First-principles data

MnLiF3 (space group R3c) was studied in r2SCAN+U, where its energy of formation equals -3.03 eV per atom.
Sc3B4Se (space group P-6m2) (spin-orbit: if heavy) was studied in phonons alone in r2SCAN, at 300 K, where its phonon-limited resistivity at 300 K in r2SCAN, with any correction for spin-orbit coupling equals 17.85 μΩ cm and its mean free path of electrons at 300 K in r2SCAN, with any correction for spin-orbit coupling equals 9.2 nm.
Ga7Zn (space group Pm) was studied in DFT (r2SCAN), where its bulk modulus equals 64 GPa.
Within rev-vdW-DF2, AuBiPb2S4 (space group Cm) is found to have a volume of 26.1 Å³ per atom.
ordered In0.5Ga0.5Te (space group Pm) was studied in HSE06+D3, where its net moment equals 0.00 μB per atom.
Within r2SCAN+rVV10, the GaInPtCa2As3 (01-13) surface (space group P3m1) is found to have a surface energy of 0.91 J/m².
Within DFT (r2SCAN), CuNbHf2 (space group P4/mmm) is found to have a volume of 18.3 Å³ per atom.
PaErBa2O6 (space group C2/m) was studied in hybrid DFT (HSE06) (remark: 4f levels left out), where its calculated band gap equals 5.43 eV.
HgPb2Se3 (space group R3m) was studied in hybrid DFT (HSE06), where its calculated least direct gap equals 0.98 eV.
Within r2SCAN+D4, 1T-GeTe2 (space group P-3m1) is found to have a spin polarisation of the current, negative for the minority spin of 0.00 %, a root-mean-square Fermi velocity of 6.12 10⁵ m/s, a plasma frequency along a of 4.97 eV, a plasma frequency along b of 4.97 eV, a plasma frequency along c of 3.56 eV and a lowest plasma frequency of any direction of 3.56 eV.
Within r2SCAN with the coupling to phonons, RuTcSi (space group Pnma) (spin-orbit: if heavy) is found to have a Sommerfeld coefficient γ in r2SCAN, with any correction for spin-orbit coupling of 11.44 mJ/(mol K²).
Within Boltzmann equation in PET-MAD, on a structure that the potential relaxed and DFT didn't, Al3InZnAs4Se (space group R3m) (temperature: 300) is found to have a share of the lattice thermal conductivity that is tunnelling between modes at 300 K by the Boltzmann equation in a learned potential of 0.73 %, a share of the heat-carrying phonons' scattering that is by four-phonon collisions at 300 K by the Boltzmann equation in a learned potential of 13.3 %, a free path beyond which half of the heat is carried at 300 K by the Boltzmann equation in a learned potential of 103.0 nm, a lattice thermal conductivity along a at 300 K by the Boltzmann equation in a learned potential of 19.53 W/(m K), a lattice thermal conductivity along b at 300 K by the Boltzmann equation in a learned potential of 19.53 W/(m K) and a lattice thermal conductivity along c at 300 K by the Boltzmann equation in a learned potential of 8.28 W/(m K).
Within hybrid DFT (HSE06), MgRb2GeTe4 (space group C2/c) is found to have a calculated band gap of 1.32 eV.
Ta3RhAlScO6F12 (space group P3) was studied in hybrid DFT (HSE06), where its calculated least direct gap equals 4.61 eV and its calculated band gap with spin-orbit coupling equals 4.50 eV.
LuCrO3 (space group Pnma) was studied in r2SCAN+U, where its density equals 8.58 g/cm³ and its energy above competing phases equals -33 meV/atom.
Within DFT (r2SCAN), GeSb2Te (space group R3m) is found to have an energy of formation of -0.02 eV per atom.
Ga2BeO4 (space group I-42d) was studied in DFT (r2SCAN), where its mean linear thermal expansion at 300 K in the full quasi-harmonic approximation by r2SCAN equals 2.6 10⁻⁶/K and its share of the positive part of the expansion at 300 K that modes with a negative Grüneisen parameter cancel, by r2SCAN equals 27 %.
BiMg30O32 (space group P4/mmm) was studied in harmonic phonons (r2SCAN, with PBEsol's Born charges), where its lowest optical phonon at Γ (negative if imaginary) by r2SCAN equals 117 cm⁻¹, its highest phonon at Γ without the LO shift by r2SCAN equals 656 cm⁻¹, its lowest phonon among the waves that double the cell (negative if imaginary) by r2SCAN equals 93 cm⁻¹, its most imaginary phonon (negative, or 0 if there is none) by r2SCAN equals 0 cm⁻¹, its top of the phonon spectrum by r2SCAN equals 710 cm⁻¹ and its mean phonon frequency by r2SCAN equals 386 cm⁻¹.
Sn4Ag3KGe3Si3As12 (space group R3) (temperature: 300, bands: hse06, doping: 19) was studied in r2SCAN's bands fitted to HSE06's (with spin-orbit coupling), where its band gap of the bands used, in HSE06 with spin-orbit coupling, negative for an overlap equals 0.50 eV.
Within r2SCAN+D4 with independent particles and HSE06's gap, germanium(IV) selenide (space group Ibam) is found to have a spread of the onset of absorption between polarisations of 0.15 eV, a limiting solar efficiency of a film 500 nm thick of 7.3 %, an electronic permittivity by independent particles of 5.85 and an absorption coefficient at 589 nm of 0.02 per μm.
IrPS (space group Pmn2_1) (temperature: 300) was studied in DFT (r2SCAN), where its lattice thermal conductivity along c at 300 K by the Boltzmann equation in r2SCAN equals 52.72 W/(m K).
HgSrNaKSbAs (space group Pmc2_1) was studied in HSE06 with spin-orbit coupling, where its excess of the least direct gap over the band gap with spin-orbit coupling in HSE06 equals 0.00 eV.
Within hybrid DFT (HSE06), ZnAl4P4S (space group R3m) is found to have a least vertical distance from the electrons' band to the next, near its edge, in HSE06, up to 5 eV of 0.56 eV.
Within DFT (r2SCAN), Co3Fe (space group P4/mmm) is found to have a net moment of 2.14 μB per atom.